Calculated properties

## In8AlGaSb10 (Cm)
MACE-MPA-0+D3(BJ) (machine-learned potential) results
formation enthalpy: -0.05 eV/atom

## Bi$_{2}$OS$_{2}$ (P4/nmm), two-dimensional (2D) nanosheet, 1 layer thick
DFT (LDA) results
ionization energy: 5.35 eV

## AlScY$_{2}$N$_{4}$ (R3m), neutral vacant Sc site (Va$_{\mathrm{Sc}}$) (site 2 of 2), 48-atom host supercell, chemical potentials taken from the elemental phases
PET-OMat-S (machine-learned potential) results
defect formation enthalpy ΔH$_{f}$: 8.52 eV

## NbSiC$_{2}$ (R3m)
DFT-PBEsol results
a-axis lattice constant: 3.184 Å
lattice constant c: 16.58 Å